α-cristobalite SiO2(101) with 4.9 single silanols per nm², etch step (*O)2(*S)SiF + HF(g) + NH3(g) → (*O)(*S)SiF2 + *OH + NH3(g) (HF breaking the Si-O back bond, with NH3 as the proton's relay; S in place of one of the site's O neighbours), 1.63 nm² cell; r2SCAN+rVV10 (remark: not checked against measurements; a better way to the gas may need less; the product is barely a minimum); E_des of the gaseous product 0.56 eV
Cl-covered Ge(001)-2×1, reaction P(SiH3)3(g) + Cl* → P(SiH3)2* + SiH3Cl(g) (exchange with a surface group; the two bonds swap partners) at a surface Ge atom, 2.56 nm² cell; ωB97M-V//r2SCAN+rVV10 with a CCSD(T) cluster correction (remark: not checked against measurements; includes a rearrangement after desorption); product desorption energy -0.02 eV